Computed values

- NbVRu<sub>2</sub>(110) surface (P4/mmm), d<sub>slab</sub> = 4.1 Å: MS-B86bl work function 4.3 eV
- BaRhPdSb<sub>2</sub>(100) surface (P4/nmm), d<sub>slab</sub> = 9.4 Å: r²SCAN+D3(BJ)+SOC work function 3.8 eV